Simulation summary

Formula, Symmetry, System, Method, Surface formation energy [J/m2]
LiCuBr2, Pmn21, "(100) surface, 8.0 Å film", PET-OMAD-S (machine-learned potential), 0.14